Formula & Space group & Case & Method & Formation energy E_f [eV] \\
\hline
corundum-type Ga2O3 & - & neutral oxygen vacancy (VO), O-rich conditions & r²SCAN & 5.25 \\
CoNi3Si8 & Pm-3m & neutral Ni vacancy, Ni-rich & r²SCAN & 2.84 \\